When the reaction CHC* + O* → C2* + OH* on Mo(110) is calculated with harmonic transition-state theory on r²SCAN+rVV10//rev-vdW-DF2 (remark: the same calculation in rev-vdW-DF2 missed its lab check on barriers), the log₁₀(k1/s⁻¹), forward step, per site with θ = 1 for each adsorbed reactant, T = 200 °C is -4.4, the log₁₀(k1/s⁻¹), forward step, per site with θ = 1 for each adsorbed reactant, T = 300 °C is -1.3, the log₁₀(k1/s⁻¹), forward step, per site with θ = 1 for each adsorbed reactant, T = 400 °C is 0.8 and the log10 of the reverse rate constant in s⁻¹ at 300 °C, per site at unit coverages is 7.0. When the surface reaction CH3C(C)CHC(CH3)CH2O(ads) + O(ads) → CH3C(C)CHC(CH3)CHO(ads) + OH(ads) on Ru(0001) is calculated with harmonic transition-state theory on RPBE//rev-vdW-DF2, the log₁₀(k1/s⁻¹), forward step, per site with θ = 1 for each adsorbed reactant, T = 200 °C is -4.5, the log₁₀(k1/s⁻¹), forward step, per site with θ = 1 for each adsorbed reactant, T = 300 °C is -1.4, the log₁₀(k1/s⁻¹), forward step, per site with θ = 1 for each adsorbed reactant, T = 400 °C is 0.9 and the log10 of the reverse rate constant in s⁻¹ at 300 °C, per site at unit coverages is 0.7.